## wz-AlN:Ca,Si with 16.7% Ca and 16.7% Si as percentages of all cation sites, (0001) film at -2% biaxial strain, one quasi-random Al32Ca8Si8N48 cell
r2SCAN meta-GGA results
remark: not checked against measurements
longitudinal sound speed along c at open circuit: 9.75 km/s

## wz-Ga₀.₇₅Sc₀.₂₅N with a cation-site La concentration of 8.33%, stress-free, one quasi-random Ga32Sc12La4N48 cell
HSE06 hybrid DFT results
remark: not checked against measurements
longitudinal sound speed along c at open circuit: 6.81 km/s

## wz-GaN with a cation-site Sc concentration of 16.7%, (0001) film at -2% biaxial strain, one quasi-random Ga40Sc8N48 cell
r2SCAN meta-GGA results
remark: not checked against measurements
longitudinal sound speed along c at open circuit: 7.92 km/s

## wurtzite GaN with Mg on 4.17% of the cation sites and Si on 4.17% of the cation sites, stress-free, one quasi-random Ga44Mg2Si2N48 cell
r2SCAN meta-GGA results
remark: not checked against measurements
longitudinal sound speed along c at open circuit: 8.23 km/s